1. NaAu2Al2 (1 1 2) surface (space group P4/nmm): r²SCAN surface formation energy 0.79 J m-2
2. ordered Hf0.5Ti0.5Ge2 (1 0 4) surface (space group Amm2): r²SCAN surface formation energy 1.21 J m-2
3. MgTa2O6 (space group P42/mnm), (110) surface: band alignment (HSE06, as a correction to r2SCAN) barrier height for electron injection from InP (HSE06) 0.04 eV, HSE06 hole injection barrier from InP 3.07 eV, limiting energy barrier from InP at the lowest-energy facet with the HSE06 hybrid functional 0.04 eV
4. stannite Cu2ZnGeS4 (0 0 1) surface (space group I-42m): r2SCAN+rVV10 IP 4.94 eV
5. La2PbTe (space group P4/mmm), neutral vacant Te site: r2SCAN+rVV10 change in total cell magnetization due to one vacancy 0.00 Bohr magnetons
6. alpha-Si3N4 (space group P31c), Ga substitutional on Si: the study of a defect (r2SCAN, against HSE06's band edges, with one trapped carrier's self-interaction removed) defect formation energy for a midgap Fermi level, minimized over the allowed atomic chemical potentials 0.45 eV
7. Li2SiO3 (space group Cmc2_1): r2SCAN+rVV10 formation energy per atom -2.77 eV/atom; vs expt.: formation enthalpy -1653 kJ/mol, or -2.855 eV/atom (orthorhombic)
8. HfIrCu (2 1 1) surface (space group Imma): r²SCAN vacuum work function 4.14 eV
9. Co28Al (space group I-43m), double counting: fixed, kelvin: 600: r2SCAN+DMFT at 600 K with a fixed double counting relative DMFT spectral weight of the magnetic ions at the poorer gap edge (taken as 0 for no gap or a gap set by a wide band) 0.00 %
10. WMo31O48 (space group R3): r2SCAN+U V/N 12.0 Å^3/atom
11. AgZn3GaS5 (space group P1), P substitutional on S: the study of a defect (r2SCAN, against HSE06's band edges, with one trapped carrier's self-interaction removed) defect formation energy for a midgap Fermi level, minimized over the allowed atomic chemical potentials 0.77 eV
12. HgIn4As4Se (space group R3m): r2SCAN+rVV10 formation energy per atom -0.34 eV/atom
13. Ra3Ga5 (space group P6_3/mmc): r²SCAN B_0 35 GPa
14. Li2CuO2 (0 1 1) surface (space group Immm): r²SCAN r²SCAN adsorption energy of O 2.87 eV, OH adsorption energy (r2SCAN) 0.24 eV, difference in adsorption energy (O minus OH) at the r2SCAN level 2.63 eV
15. TiNb4In (space group Cmmm): PBEsol ρ_calc 8.36 g/cm3, energy relative to competing phases 3 meV/atom, DOS at the Fermi level 0.80 per eV per atom
16. MgBeTe2 (space group I-42d), Zn at an interstitial site: r2SCAN+rVV10, against HSE06's band edges defect donor level below the conduction band edge 1.45 eV, ionization energy of the deepest defect level, measured from the nearer band edge 1.40 eV